When the Mo(CH2CHCHCH2)2···Si2H6 precursor complex on the gas-phase oxidative-addition pathway to Mo(CH2CHCHCH2)2(SiH3)2 (on the triplet surface) is calculated with ωB97M-V//ωB97X-D3(BJ) (remark: not checked against measurements), the relative enthalpy ΔH at 298 K (isolated reactants taken as zero) is -46.8 kJ mol⁻¹.
When an ordered monolayer of the thiol C6H6S (R-SH → RS* + ½ H2, R = phenyl) on bare (110) surface of RuAl is calculated with BEEF-vdW on rev-vdW-DF2 geometries (remark: not checked against measurements; r2SCAN+rVV10's magnetism here may be an artefact; a small difference, which magnifies errors; at one density or more, a ring has leant over, and binds through its carbons), the ΔE_rxn per additional molecule for a coverage change from 3.19 to 3.99 nm⁻² (exothermic if negative) is -0.3 eV.
We ran RPBE//rev-vdW-DF2 on the reaction CH3C(CH3)NC(CH2)NCH(CH2)CH2* → CH3C(CH2)NC(CH2)NCH(CH2)CH2* + H* on Ni/Si-terminated NiSi(010) (axes b < a < c) (remark: not checked against measurements; may include a sideways shift of the top layer, which this method favours) and found that its ΔE_rxn (species adsorbed separately) is -0.97 eV.
We ran r2SCAN on HSE06 geometries on the Hf_Si-O_i complex in β-Si3N4 (charge -1, spin 1/2, about C1 symmetry, nucleus: N with 3 Si at 1.73 to 1.75 Å, 4.84 Å from the atom with the most spin) (remark: this charge is never the stable one; in a test radical the isotropic part was over 25% off the all-electron value) and found that its ¹⁴N Fermi contact hyperfine constant is 3.27 MHz and its ¹⁴N anisotropic hyperfine constant b (A∥ = a + 2b) is 1.41 MHz.